With HSE06, we obtain for a C atom (bonded to 3 Si at 1.78 to 1.80 Å; 3.3 Å from the defect's centre; 1.2 Å into the 4H-SiC from the interface) at interstitial C (charge 0; 1.1 Å into the amorphous SiO2 from the interface) in a stack of 4H-SiC(1-100) with an overlayer of SiO2 (remark: one small model of the interface) a ground-state C partial charge from intrinsic atomic orbitals of -1.20 e.